First-principles data

[r²SCAN+rVV10] tetragonal KCdP in No. 129: magnetic moment per atom = 0.0 Bohr magnetons per atom
[r²SCAN+rVV10] PaOF3 in P2/m: magnetic moment per atom = 0.0 Bohr magnetons per atom
[r²SCAN+U+rVV10] orthorhombic NiMnCl4 in No. 18: magnetic moment per atom = 0.0 Bohr magnetons per atom
[PBE] tetragonal CaMnAs in No. 129: magnetic moment per atom = 0.0 Bohr magnetons per atom
[r²SCAN] monoclinic CsH2AsO4 in No. 4: magnetic moment per atom = 0.0 Bohr magnetons per atom
[r²SCAN] triclinic Ag2FeTeO6 in No. 1: magnetic moment per atom = 0.0 Bohr magnetons per atom
[HSE06] orthorhombic TlAgS2 in No. 26: magnetic moment per atom = 0.0 Bohr magnetons per atom
[HSE06] tetragonal NaSrTaO4 in No. 129: magnetic moment per atom = 0.0 Bohr magnetons per atom
[r²SCAN0] huntite-type ErAl3(BO3)4 (remark: 4f moments left out): magnetic moment per atom = 0.0 Bohr magnetons per atom
[r²SCAN] YNi4Sn in P6/mmm: magnetic moment per atom = 0.1 Bohr magnetons per atom
[r²SCAN] YAu2Be2 in I4/mmm: magnetic moment per atom = 0.0 Bohr magnetons per atom
[PBE] Ca2NiSi2 in C2/m: magnetic moment per atom = 0.0 Bohr magnetons per atom
[r²SCAN] gamma''-NbNi3 in I4/mmm: magnetic moment per atom = 0.0 Bohr magnetons per atom
[HSE06] trigonal BaAlPbH in No. 156: magnetic moment per atom = 0.0 Bohr magnetons per atom
[r²SCAN] cubic CsV4Sb12 in No. 204: magnetic moment per atom = 0.0 Bohr magnetons per atom
[r²SCAN] tetragonal RbGdS4 in No. 125: magnetic moment per atom = 0.0 Bohr magnetons per atom
[r²SCAN+U] monoclinic KMnO2 in No. 11: magnetic moment per atom = 0.0 Bohr magnetons per atom
[r²SCAN+rVV10] tetragonal Co2PtS3 in No. 131: magnetic moment per atom = 0.0 Bohr magnetons per atom
[r²SCAN] tetragonal Dy2ZnSb4 in No. 115 (remark: 4f moments left out): magnetic moment per atom = 0.0 Bohr magnetons per atom
[r²SCAN] rhombohedral Th13Co8Au6Pb13 in No. 146 (remark: the magnetic order is undecided): magnetic moment per atom = 0.0 Bohr magnetons per atom
[r²SCAN] monoclinic FeNb2Se4 in No. 8: magnetic moment per atom = 0.1 Bohr magnetons per atom
[r²SCAN+U] triclinic Rb2MoTeF5 in No. 1: magnetic moment per atom = 0.0 Bohr magnetons per atom
[PBEsol] monoclinic Cs3CuCoO5 in No. 12: magnetic moment per atom = 0.0 Bohr magnetons per atom
[r²SCAN] LaMnSi3 in I4mm: magnetic moment per atom = 0.5 Bohr magnetons per atom